Calculated properties

Formula	Symmetry	System	Theory	Remark	Result
ZrF4 (β polymorph), (100) surface	-	ligand transfer F* + CH3COCl → Cl* + CH3COF, which hands Cl to a top Zr atom (originally bonded to 6 F), 1.54 nm² cell	r²SCAN+rVV10	-	new chlorine–zirconium bond length in the product 2.32 Å
an O vacancy with added N near the interface of amorphous Al2O3 on amorphous InGaZnO4	-	2.5 Å into the amorphous InGaZnO4 from interface 2	DFT-r2SCAN	one site in one model; one charge is only metastable; the glass itself may hold the carrier; the defect moves or rebonds away from this site; a nearby site is lower; a lower state of another sort isn't counted; includes a wider rearrangement of the stack; an unsure charge correction; the same calculation in HSE06 missed its lab check	defect level (+4/+3) above E_V of a-InGaZnO4 1.76 eV
ferroelectric o-phase (Pca21) Hf0.5Zr0.5O2 (001) layer between two grounded W (110) contacts	-	8 cation planes thick, ordered alloy, bcc W strained to fit the film, abrupt single-domain model, polarization counted from cubic fluorite, polarized from bottom to top, with one added O atom between cation planes 2 and 3 from the bottom, one per 79 Å², neutral cell	RPBE on r²SCAN+rVV10 geometries	not checked against measurements; the added atom left the layer that it was put in	uncorrected formation energy of the extra O referenced to O2 at 0 K -0.57 eV
amorphous multicomponent oxide with In, Ga and Zn cations in a mole ratio of 1:3:6	-	Zn atom (bonded to 4 O at 1.92 to 2.05 Å), defect-free, quenched sample 5	HSE06 on r²SCAN geometries	such values missed their lab check; a learned potential made the glass	⁶⁷Zn NQCC (C_Q) 28.3 MHz
bimolecular surface reaction of WOF4 and Si(CH3)3 adsorbates to WOF3 and SiF(CH3)3 adsorbates on the (110) face of tungsten	-	-	rev-vdW-DF2	this method puts whole depositions too far uphill	reaction energy for separately adsorbed reactants and products -0.27 eV
Ca2Pt2Cd	Immm	(010) top surface, current along [100], single crystal with fully diffuse surfaces	r²SCAN + a Boltzmann size-effect model	not checked against measurements; its bulk resistivity comes from a calculation that missed its lab check	square-wire resistivity at 295 K and 5 nm linewidth 26.4 μΩ cm; square-wire resistivity at 295 K and 10 nm linewidth 17.4 μΩ cm; square-wire resistivity at 295 K and 20 nm linewidth 12.9 μΩ cm
In-site-doped InAs (F-43m) with 5.6×10²⁰ Mn atoms per cm³ (3.12% of that sublattice)	-	periodic array of neutral dopants, at the undoped r2SCAN+rVV10 lattice, no spin-orbit coupling	TASK on r²SCAN geometries	not checked against measurements	net magnetisation per impurity atom 4.12 μ_B; atom-resolved magnetic moment M(Mn) 4.36 μ_B; local magnetic moment on the neighbors of Mn -0.25 μ_B
single Tl impurity atom in fluorosilicate glass (FSG) (SiOF) with 7% F	-	charge 0, mean over cells' lowest sites	DFT-r2SCAN	this method missed its lab check; the glass is a bond-switching model	nearest-neighbor distance of Tl 2.92 Å
borophosphosilicate glass (BPSG) with 3 B and 2 P atoms per 14 Si atoms (Si28B6P4O75 cell)	-	reaction P-O + HBr → P-Br + H-O of one molecule with one P-O bond, at one 1.58 Å bond picked for a low transition state and for a low product, with the attacked P bonded to 4 O, and the leaving O to 1 P and 1 Si at an angle of 137° to the bond	r²SCAN+rVV10	not checked against measurements; the glass is a bond-switching model	energy of the pre-reaction complex relative to the gas-phase molecule and the bare glass -0.54 eV
OH/Ir(111) precovered with hfac at a density of 1.9 nm⁻²	-	1.61 nm² cell, hfac: hexafluoroacetylacetonate	optB88-vdW//rev-vdW-DF2	the same calculation in rev-vdW-DF2 missed its lab check on clean surfaces; the layer rearranges into a higher form than its reference, and a lower one may exist; the clean surface's cell may differ in width	adsorption energy difference from the bare surface (positive if weaker) -0.07 eV
clean Cu(100)	-	ordered monolayer of the thiol C11H22S (R-SH → RS* + ½ H2, R = undec-10-enyl), 3.94 molecules per nm², 1 per cell	optB88-vdW on rev-vdW-DF2 geometries	not checked against measurements; without the metal adatoms that real thiolates bind	per-molecule reaction energy ΔE_r (from the uncoated surface and gaseous reactant, ΔE_r < 0 favorable) -2.57 eV
gas-phase dissociative electron attachment e⁻ + GaMe2(NMe3) → GaMe2⁻ + NMe3	-	-	CCSD(T)//ωB97X-D3(BJ)	not checked against measurements	thermochemical threshold E_th(0 K) -0.19 eV
the second intermediate in the aqueous cleavage of the Ge-Si bond of Ge(SiH3)2(OH)-SiH3 (a cluster model of SiGe) by OH⁻ with N(CH3)4⁺	-	3 further explicit waters, etchant at 1 mol/L, its parts already together, associative path; at this point: with the bond broken and a new group on the center	B3LYP-D4/C-PCM	-	r(Ge–Si_leaving) 4.295 Å
adsorbed layer of atomic oxygen on the Sc-terminated ScSi(010) surface	-	axes c < a < b, 10.3 O atoms/nm²	BEEF-vdW on rescaled rev-vdW-DF2 geometries	the same calculation in rev-vdW-DF2 missed its lab check on pure metals; metastable, as a structure with a displaced host atom lies lower	average O adsorption energy referenced to gaseous H2O less H2, negative if exothermic -1.64 eV
gas-phase dissociative ionization e⁻ + SiCl3(hmds) → SiCl2(hmds) + Cl⁺ + 2 e⁻	-	hmds: bis(trimethylsilyl)amido	B2GP-PLYP-D3(BJ)//ωB97X-D3(BJ)	not checked against measurements	thermochemical threshold E_th(0 K) 17.49 eV
amorphous Ga-Zn oxide (Ga:Zn = 1:2)	-	O atom (bonded to 1 Ga and 2 Zn; to 1 Ga and 3 Zn without the defect; 3.77 Å from the defect) at interstitial H (charge -1; as a hydroxyl; nearest metals Zn at 2.4 Å, Zn at 2.4 Å, Zn at 2.4 Å, Zn at 2.7 Å and Ga at 2.9 Å)	DFT-r2SCAN	not checked against measurements; a learned potential made the glass; it may ionize in a larger cell; metals trap two of the electrons, and in HSE06 such forms are almost never as stable as charge +1; includes a lasting rearrangement of the glass; without the cell's charged background, about 0.2 eV higher per unit of positive charge; with the core hole its sign may differ	O 1s binding energy shift without final-state effects, relative to the O average in the defect-free film -0.43 eV; initial-state ΔBE(O 1s) vs. the same atom without the defect -0.21 eV
the reaction Ru(acac)2* + O* → Ru(acac)* + CH3C(O)2CHC(CH3)O* on Ru(10-11)	-	acac: acetylacetonate	harmonic transition-state theory on rev-vdW-DF2	this method missed its lab check on barriers; close to its periodic image, so may depend on the cell's size; the path may rise further; a much lower path may exist; only an estimate, as no saddle converged	log10 of the site-normalized backward rate constant in s⁻¹ at unit coverages, 300 °C -4.7
amorphous multicomponent oxide with In, Ga and Zn cations in a mole ratio of 1:1:2	-	O atom (bonded to 1 In and 2 Zn; 1.73 Å from the defect) at interstitial H (charge +1; as a hydroxyl; nearest metals Zn at 2.5 Å, Zn at 2.5 Å, In at 2.7 Å, In at 2.7 Å and In at 2.7 Å)	DFT-r2SCAN	not checked against measurements; a learned potential made the glass; includes a lasting rearrangement of the glass; without the cell's charged background, about 0.2 eV higher per unit of positive charge; with the core hole its sign may differ	O 1s binding energy shift without final-state effects, relative to the O average in the defect-free film -0.10 eV; initial-state ΔBE(O 1s) vs. the same atom without the defect 0.55 eV
O_i near the a-HfO2/a-In2O3 interface	-	3.0 Å into the amorphous HfO2 from interface 2, bonded to 3 Hf + 1 O at charge 0, bonded to 3 Hf at charge -2	DFT-r2SCAN	one site in one model; the same calculation in HSE06 missed its lab check	defect level (0/-2) above E_V of a-In2O3 1.07 eV
gaseous GaCl(OEt)	-	name: chloro(ethoxo)gallium	binary-encounter-Bethe (BEB) theory on G0W0 levels//ωB97X-D3(BJ)	not checked against measurements	electron-impact ionisation rate coefficient for Maxwellian electrons at kT = 2 eV 3.3e-16 m³/s; electron-impact ionisation rate coefficient for Maxwellian electrons at kT = 3 eV 2.8e-15 m³/s; electron-impact ionisation rate coefficient for Maxwellian electrons at kT = 5 eV 1.8e-14 m³/s; electron-impact ionisation rate coefficient for Maxwellian electrons at kT = 10 eV 9.5e-14 m³/s
a-In-Zn-O (cation ratio In:Zn = 2:1)	-	O atom (bonded to 4 In at 2.07 to 2.30 Å), defect-free, quenched sample 3	HSE06 on r²SCAN geometries	such values missed their lab check; a learned potential made the glass	C_Q(¹⁷O) -2.85 MHz
reaction Al(EtCp)Cl* → AlCl* + (EtCp)* on Al-terminated Ni2Al3(10-11)	-	-	rev-vdW-DF2	this method missed its lab check; DFT didn't follow the whole path	reaction barrier measured from the adsorbed reactant 0.60 eV
α-SiO2 (quartz) (10-10) with 7.6 vicinal Si–OH per nm²	-	etch step (*O)3SiF + H2O(g) → (*O)2SiF(OH) + *OH (H2O breaking the Si-O back bond), 1.31 nm² cell	r²SCAN+rVV10	-	E_HOMO (slab, before reaction, vs. vacuum) -8.35 eV; lowest unoccupied level of the slab relative to the vacuum level before reaction -2.05 eV; change in surface-normal dipole per cell at the TS vs. the pre-reaction surface (outward positive) 0.03 e Å
ordered Hf0.5Zr0.5O2	Pc	W_Hf, polar orthorhombic phase, Hf and Zr in alternate (001) planes, charge -1, spin 3/2, about C1 symmetry, nucleus: Zr with 7 O at 2.05 to 2.24 Å, 3.41 Å from the atom with the most spin	DD-PBE0 on HSE06 geometries	hardly checked against measurements for such a metal; the isotropic part lacks core polarization	axial hyperfine parameter b of ⁹¹Zr (defined by A∥ = a + 2b) 0.27 MHz
gaseous Si(O)Me2	-	name: dimethyloxosilicon	G0W0@ωB97X-D3(BJ)//ωB97X-D3(BJ)	-	E_B of occupied level 7 (numbered from the HOMO, degenerate levels grouped) 15.9 eV
one Si atom on free-standing pristine monolayer 1H-WS2	-	-	transition-state theory on HSE06-D3(BJ) on r²SCAN+rVV10 geometries	not checked against measurements; bonds of the sheet break open; the atom probably desorbs more easily than it passes; assumes that the spin changes freely; rough, by a factor of ten or more; no tunnelling	lg(k_cross/s⁻¹) for the barrier through the sheet (from the landing site, 25 °C) -38.2; lg(k_cross/s⁻¹) for the barrier through the sheet (from the landing site, 400 °C) -10.6
cleavage of Si2H6* into SiH3SiH2* + H* on a CoSi2(111) slab terminated by Si and pre-covered by 0.7 iPr-dad per nm²	-	1.49 nm² cell, iPr-dad: 1,4-diisopropyl-1,4-diazabutadiene	optB88-vdW//rev-vdW-DF2	the same calculation in rev-vdW-DF2 missed its lab check on clean surfaces' barriers	reaction barrier measured from the adsorbed reactant 0.59 eV; E_a,rev (from separately adsorbed products) 1.45 eV; E_a,app (from the gas-phase reactant) 0.01 eV
2H-WS2	-	C_S-Mo_W associate, 2H polytype, at the measured lattice, charge 0, Cs symmetry, local vibrational mode: the 2nd highest of 5	DFT-HSE06	-	harm. freq. 652 cm-1
Ti_W in freestanding 1L WSe2 (2H phase, biaxial strain ε = −2%)	-	-	DFT-HSE06	such sites, shapes and spins missed their lab check	nearest-neighbor Ti–Se distance in charge state +1 2.52 Å; Bader (QTAIM) charge of the Ti atom, q = +1 1.59 e; nearest-neighbor Ti–Se distance in charge state 0 2.50 Å; Bader (QTAIM) charge of the Ti atom, q = 0 1.58 e; total magnetic moment (spin only) in charge state -1 1 μ_B; nearest-neighbor Ti–Se distance in charge state -1 2.48 Å
the gas-phase dissociative electron attachment e⁻ + Ti(NHtBu)(OMe)3 → Ti(OMe)3⁻ + NHtBu	-	-	PBE0-D3(BJ)//ωB97X-D3(BJ)	not checked against measurements	thermochemical threshold E_th(0 K) 3.26 eV
otherwise clean GaAs(110), strained by −3.0% in its plane	-	reaction H* + H* → H2(g) (recombinative desorption) at two bonded surface atoms (Ga-H and As-H), 1.27 nm² cell	transition-state theory on ωB97M-V//r²SCAN+rVV10	r2SCAN+rVV10 missed its lab check on barriers; a higher saddle may lie on the way	log10[k(400 °C)/s⁻¹] 1.7; log10[k(550 °C)/s⁻¹] 3.8; log10[k(700 °C)/s⁻¹] 5.2
low-density a-InGaZnO4 (ρ = 4.75 g/cm³)	-	interstitial H (charge -1)	DFT-r2SCAN	not checked against measurements; a learned potential made the glass; with the core hole its sign may differ; some sites aren't minima in HSE06; some sites include a lasting rearrangement of the glass; most sites probably have a lower form	O 1s initial-state core-level shift, 1σ across 32 sites, per-site mean over O within 4 Å of the defect, relative to the same atoms without the defect 0.12 eV